First-principles data

orthorhombic Ta2O5 (tantalum oxide) (space group Pbam) | GGA-PBEsol | energy of formation: -2.79 eV per atom [experiment: Ta2O5 (phase not stated): formation enthalpy = -488.8 kcal/mol (298 K, combustion calorimetry)]
In3TiAl2Sb6 (space group Pmm2) | optB88-vdW (remark: doubtful: it includes the strain energy of another functional's geometry) | energy of formation: -0.06 eV per atom
monoclinic Au1 Rb1 Se1 Te2 (space group C2/c) | DFT-LDA (remark: doubtful: it includes the strain energy of another functional's geometry) | energy of formation: -0.34 eV per atom
monoclinic RuGe2 (ruthenium germanide) (space group C2/m) | BLYP | energy of formation: -0.08 eV per atom
NbPd2Zn3 (space group P4mm) | mBEEF (remark: doubtful: it includes the strain energy of another functional's geometry) | energy of formation: -0.34 eV per atom
monoclinic As1 O8 P1 Sr1 Zr1 (space group Cm) | MACE-MPA-0 (machine-learned potential) | energy of formation: -2.65 eV per atom
tetragonal Al2 Au4 Bi1 Sb2 Sn3 (space group I-42m) | HSE | energy of formation: -0.04 eV per atom
monoclinic ordered Ga0.5Al0.5N (space group P2/m) | PET-MAD-S 1.6 (machine-learned potential) | energy of formation: -0.83 eV per atom
rhombohedral Bi1 In2 O6 Sb1 (space group R3) | BEEF-vdW | energy of formation: -1.42 eV per atom
monoclinic Fr2Ag3Cl5 (francium silver chloride) (space group C2/m) | HSE | energy of formation: -1.18 eV per atom
orthorhombic As2 Bi4 Ga3 In3 (space group Pmm2) | TPSS (remark: doubtful: it includes the strain energy of another functional's geometry) | energy of formation: 0.02 eV per atom
KYS2 (space group P-3m1) | PET-MAD-S 1.6+D3(BJ) (machine-learned potential) | energy of formation: -2.26 eV per atom
trigonal Mo1 Se2 Te2 Zr1 (space group P3m1) | HSE (remark: doubtful: it includes the strain energy of another functional's geometry) | energy of formation: -0.69 eV per atom
tetragonal SrZn2InSi (strontium zinc indium silicide) (space group I4mm) | GGA-PBEsol | energy of formation: -0.30 eV per atom
trigonal ZnTaF6 (zinc tantalum fluoride) (space group P312) | r2SCAN+rVV10 (remark: doubtful: a missing or small moment may come from starting with too little spin, or none) | energy of formation: -2.94 eV per atom
rhombohedral LaInO3 (lanthanum indium oxide) (space group R-3c) | r2SCAN+D4 | energy of formation: -2.82 eV per atom